Simulation summary

Compound; Symmetry; System; Method; Remark; Result
SrH4N2; Fddd; Lu substituting for Sr, 1 in 4; rVV10; doubtful; "total spin moment per cell 0.001 Bohr magnetons; largest local spin magnetic moment μ_spin 0.000 Bohr magnetons"
K2LaO6I; Fm-3m; N substituting for O, 16.7% N; PBEsol+SOC; -; "total spin moment per cell 1 Bohr magnetons; largest local spin magnetic moment μ_spin 0.509 Bohr magnetons; maximum on-site orbital magnetic moment (absolute value) 0.014 Bohr magnetons"
SiO2; Cmc21; F substituting for O (site 2 of 5), 1 in 16; r²SCAN; -; "total spin moment per cell 1 Bohr magnetons; largest local spin magnetic moment μ_spin 0.081 Bohr magnetons"
yttrium aluminum oxide (Y3AlO6); Cmc2_1, no. 36; Co replacing Al (Co_Al), sublattice concentration 1/4; GGA-PBEsol; doubtful: the cell isn't fully relaxed; "total spin moment per cell 4 Bohr magnetons; largest local spin magnetic moment μ_spin 2.640 Bohr magnetons"
SrGeF6; R-3, no. 148; neutral Sr vacancy (V_Sr), 32-atom simulation cell; GGA-PBEsol; -; "total spin moment per cell 2 Bohr magnetons; largest local spin magnetic moment μ_spin 0.210 Bohr magnetons"
ordered WSe0.5Te1.5; P-3m1, no. 164; P replacing Se (P_Se), sublattice concentration 1/8; rVV10; doubtful: the moment doesn't fit the electron count, so bands are partly filled on this k-mesh; "total spin moment per cell 0.556 Bohr magnetons; largest local spin magnetic moment μ_spin 0.099 Bohr magnetons"
indium gallium aluminum nitride (InGa4Al3N8); Pm, no. 6; neutral Ga vacancy (V_Ga) (site 4 of 4), 64-atom simulation cell; GGA-PBEsol; -; "total spin moment per cell 3 Bohr magnetons; largest local spin magnetic moment μ_spin 0.509 Bohr magnetons"
cadmium mercury zinc selenide (Cd3HgZn2Se6); Cm, no. 8; neutral Cd vacancy (V_Cd) (site 2 of 3), 36-atom simulation cell; r²SCAN; doubtful: the moment doesn't fit the electron count, so bands are partly filled on this k-mesh; "total spin moment per cell 0.981 Bohr magnetons; largest local spin magnetic moment μ_spin 0.155 Bohr magnetons"
calcium magnesium titanium oxide (CaMgTi2O6); R3, no. 146; Ga replacing Mg (Ga_Mg), sublattice concentration 1/4; GGA-PBEsol; -; "total spin moment per cell 0.993 Bohr magnetons; largest local spin magnetic moment μ_spin 0.101 Bohr magnetons"
nickel molybdenum oxide (Ni2Mo3O8); P6_3mc, no. 186; Si replacing O (Si_O) (next to 2 Mo and 2 Ni), sublattice concentration 1/16; r²SCAN-L; doubtful: the moment doesn't fit the electron count, so bands are partly filled on this k-mesh; "total spin moment per cell 7.795 Bohr magnetons; largest local spin magnetic moment μ_spin 1.609 Bohr magnetons"
Fe2GaSi; P4/mmm; In substituting for Si, 1 in 8; GGA-PBEsol; doubtful; total spin moment per cell 2.651 Bohr magnetons
GeCr2VSe6; R3, no. 146; neutral vanadium vacancy (Vac_V), 40-atom simulation cell; HSE03; -; "total spin moment per cell 29 Bohr magnetons; largest local spin magnetic moment μ_spin 3.180 Bohr magnetons"
InGaO3 II; -; Ta replacing Ga (Ta_Ga), sublattice concentration 1/6; LDA; doubtful; "total spin moment per cell 0.002 Bohr magnetons; largest local spin magnetic moment μ_spin 0.001 Bohr magnetons"
manganese palladium oxide (MnPdO4); -; N replacing O (N_O) (next to 2 Mn and 1 Pd) in a sheet, sublattice concentration 1/24; r²SCAN+rVV10; "not the ground state; doubtful"; "total spin moment per cell 17 Bohr magnetons; largest local spin magnetic moment μ_spin 2.717 Bohr magnetons"
nickel fluoride (NiF2); Cmmm, no. 65; Cu replacing Ni (Cu_Ni), sublattice concentration 1/8; PBEsol+U; -; "total spin moment per cell 1 Bohr magnetons; largest local spin magnetic moment μ_spin 1.760 Bohr magnetons"
HP2-SiS2; P21/c; W substituting for Si (site 1 of 3), 1 in 12; OFR2; -; "total spin moment per cell 2.001 Bohr magnetons; largest local spin magnetic moment μ_spin 1.303 Bohr magnetons"
ZnTiSiO5; Cc; Bi substituting for Si, 1 in 4; vdW-DF-cx; -; "total spin moment per cell 1 Bohr magnetons; largest local spin magnetic moment μ_spin 0.195 Bohr magnetons"
hexagonal Ni3In; -; Nb replacing In (Nb_In), sublattice concentration 1/6; r²SCAN; doubtful; total spin moment per cell 1.541 Bohr magnetons
TlMnAlF6; P312; neutral Al interstitial, 27-atom cell; GGA-PBEsol; doubtful: the cell isn't fully relaxed; "total spin moment per cell 14 Bohr magnetons; largest local spin magnetic moment μ_spin 4.259 Bohr magnetons"
alpha-MoO3; -; Fe replacing Mo (Fe_Mo), 25% Fe doping; r²SCAN+rVV10; -; "total spin moment per cell 2 Bohr magnetons; largest local spin magnetic moment μ_spin 1.379 Bohr magnetons"
CoTeMoO6; -; neutral Mo vacancy (V_Mo) in a sheet, 36-atom simulation cell; r²SCAN; not the ground state; "total spin moment per cell 14 Bohr magnetons; largest local spin magnetic moment μ_spin 2.665 Bohr magnetons"
sodium gold cobalt oxide (Na4AuCoO5); Cmcm, no. 63; neutral Au vacancy (V_Au), 44-atom simulation cell; DSH; -; "total spin moment per cell 15 Bohr magnetons; largest local spin magnetic moment μ_spin 3.232 Bohr magnetons"
cesium manganese telluride (CsMnTe2); P-1, no. 2; neutral Te vacancy (V_Te) (3-fold site), 32-atom simulation cell; N12; doubtful: the moment doesn't fit the electron count, so bands are partly filled on this k-mesh; "total spin moment per cell 1.401 Bohr magnetons; largest local spin magnetic moment μ_spin 3.897 Bohr magnetons"
K2CuNiF6; I4/mmm; Ca substituting for K, 1 in 6; vdW-DF; -; "total spin moment per cell 4 Bohr magnetons; largest local spin magnetic moment μ_spin 1.538 Bohr magnetons"